formula	symmetry	functional	result
AsBiTi2Zr2	I4mm	r²SCAN	mean Bader atomic volume of zirconium 17.4 Å³; mean Bader atomic volume of titanium 13.9 Å³; mean Bader atomic volume of bismuth 30.9 Å³; mean Bader atomic volume of arsenic 25.0 Å³
Dy5Ga3	I4/mcm	r²SCAN	mean Bader atomic volume of dysprosium 21.4 Å³; mean Bader atomic volume of gallium 32.0 Å³
HfMo2	I4/mmm	r²SCAN	mean Bader atomic volume of hafnium 14.8 Å³; mean Bader atomic volume of molybdenum 18.5 Å³
C17H17ClN2O	P-1	r²SCAN+rVV10	mean Bader atomic volume of carbon 9.8 Å³; mean Bader atomic volume of hydrogen 6.5 Å³; mean Bader atomic volume of oxygen 17.6 Å³; mean Bader atomic volume of nitrogen 12.3 Å³; mean Bader atomic volume of chlorine 31.4 Å³
NdTe2Tl	R-3m	r²SCAN+rVV10	mean Bader atomic volume of thallium 32.1 Å³; mean Bader atomic volume of neodymium 21.6 Å³; mean Bader atomic volume of tellurium 44.8 Å³
Ga2Mg2Y	I4/mmm	r²SCAN	mean Bader atomic volume of yttrium 18.4 Å³; mean Bader atomic volume of magnesium 7.3 Å³; mean Bader atomic volume of gallium 36.4 Å³
ordered LaIn0.2Al0.8	P4/mmm	r²SCAN	mean Bader atomic volume of lanthanum 25.6 Å³; mean Bader atomic volume of indium 34.4 Å³; mean Bader atomic volume of aluminum 30.4 Å³
MgO4PRb	Pna21	r²SCAN	mean Bader atomic volume of rubidium 27.1 Å³; mean Bader atomic volume of magnesium 5.1 Å³; mean Bader atomic volume of phosphorus 2.8 Å³; mean Bader atomic volume of oxygen 18.5 Å³
NaBi2IrO6	P21/c	r²SCAN	mean Bader atomic volume of sodium 8.0 Å³; mean Bader atomic volume of bismuth 18.6 Å³; mean Bader atomic volume of iridium 11.3 Å³; mean Bader atomic volume of oxygen 13.3 Å³
AuPt3Sr2Zn4	P-4m2	r²SCAN	mean Bader atomic volume of strontium 18.2 Å³; mean Bader atomic volume of platinum 27.0 Å³; mean Bader atomic volume of gold 23.9 Å³; mean Bader atomic volume of zinc 14.4 Å³
Ge2MgNi	P4/nmm	r²SCAN	mean Bader atomic volume of magnesium 6.1 Å³; mean Bader atomic volume of nickel 16.9 Å³; mean Bader atomic volume of germanium 20.0 Å³
K5O5Pu	C2/c	r²SCAN+U	mean Bader atomic volume of potassium 20.5 Å³; mean Bader atomic volume of plutonium 19.6 Å³; mean Bader atomic volume of oxygen 18.2 Å³
I8LiSn3	R-3m	r²SCAN+rVV10	mean Bader atomic volume of lithium 4.2 Å³; mean Bader atomic volume of tin 23.6 Å³; mean Bader atomic volume of iodine 47.0 Å³
Cl8H2IrRb	P-1	r²SCAN+rVV10	mean Bader atomic volume of rubidium 27.2 Å³; mean Bader atomic volume of iridium 13.4 Å³; mean Bader atomic volume of hydrogen 3.3 Å³; mean Bader atomic volume of chlorine 28.0 Å³
Br4Cs2CuTl	Cmcm	r²SCAN+rVV10	mean Bader atomic volume of cesium 39.5 Å³; mean Bader atomic volume of thallium 34.6 Å³; mean Bader atomic volume of copper 15.2 Å³; mean Bader atomic volume of bromine 41.1 Å³
LiTbGe	P-62m	r²SCAN	mean Bader atomic volume of lithium 3.6 Å³; mean Bader atomic volume of terbium 19.6 Å³; mean Bader atomic volume of germanium 38.3 Å³
Br2HgNa2O	Cmcm	r²SCAN+rVV10	mean Bader atomic volume of sodium 10.1 Å³; mean Bader atomic volume of mercury 23.7 Å³; mean Bader atomic volume of oxygen 17.1 Å³; mean Bader atomic volume of bromine 45.7 Å³
BrCl2Rb3	Immm	r²SCAN+rVV10	mean Bader atomic volume of rubidium 29.2 Å³; mean Bader atomic volume of bromine 47.2 Å³; mean Bader atomic volume of chlorine 40.7 Å³
NaP2S6Yb	P-1	r²SCAN	mean Bader atomic volume of sodium 10.3 Å³; mean Bader atomic volume of ytterbium 15.0 Å³; mean Bader atomic volume of phosphorus 10.6 Å³; mean Bader atomic volume of sulfur 29.9 Å³
Zn4O(AsO4)2	P21/c	r²SCAN	mean Bader atomic volume of zinc 10.1 Å³; mean Bader atomic volume of arsenic 7.3 Å³; mean Bader atomic volume of oxygen 13.8 Å³
F6Fr2KLa	Fm-3m	r²SCAN	mean Bader atomic volume of francium 42.4 Å³; mean Bader atomic volume of potassium 18.4 Å³; mean Bader atomic volume of lanthanum 18.4 Å³; mean Bader atomic volume of fluorine 18.5 Å³
Hf2Sb2Ti3	C2/m	r²SCAN	mean Bader atomic volume of hafnium 19.9 Å³; mean Bader atomic volume of titanium 14.2 Å³; mean Bader atomic volume of antimony 29.9 Å³
Br6Co2Pd	C2/c	r²SCAN+U+rVV10	mean Bader atomic volume of cobalt 14.1 Å³; mean Bader atomic volume of palladium 18.3 Å³; mean Bader atomic volume of bromine 32.9 Å³
Ba3Lu2O5Te	P4/mmm	r²SCAN	mean Bader atomic volume of barium 25.0 Å³; mean Bader atomic volume of lutetium 12.6 Å³; mean Bader atomic volume of oxygen 15.5 Å³; mean Bader atomic volume of tellurium 46.6 Å³
rhombohedral Sb2Se3	-	r²SCAN+rVV10	mean Bader atomic volume of antimony 22.5 Å³; mean Bader atomic volume of selenium 30.3 Å³
B4FeNb	P6/mmm	r²SCAN	mean Bader atomic volume of niobium 11.1 Å³; mean Bader atomic volume of iron 8.5 Å³; mean Bader atomic volume of boron 7.7 Å³
B2Rb2Se7	C2/c	r²SCAN+rVV10	mean Bader atomic volume of rubidium 28.4 Å³; mean Bader atomic volume of boron 6.4 Å³; mean Bader atomic volume of selenium 33.0 Å³
DyHg	Pm-3m	r²SCAN	mean Bader atomic volume of dysprosium 18.3 Å³; mean Bader atomic volume of mercury 31.9 Å³
CFLaO3	P-62m	r²SCAN	mean Bader atomic volume of lanthanum 17.3 Å³; mean Bader atomic volume of carbon 3.1 Å³; mean Bader atomic volume of oxygen 13.8 Å³; mean Bader atomic volume of fluorine 12.7 Å³
Al10La2Pd	I4/mmm	r²SCAN	mean Bader atomic volume of lanthanum 23.7 Å³; mean Bader atomic volume of palladium 33.6 Å³; mean Bader atomic volume of aluminum 17.5 Å³
Pd3RhTi4	P4/mmm	r²SCAN	mean Bader atomic volume of titanium 10.5 Å³; mean Bader atomic volume of rhodium 19.6 Å³; mean Bader atomic volume of palladium 20.2 Å³
Se6Si2Sn	C2/c	r²SCAN+rVV10	mean Bader atomic volume of tin 21.0 Å³; mean Bader atomic volume of silicon 8.6 Å³; mean Bader atomic volume of selenium 34.3 Å³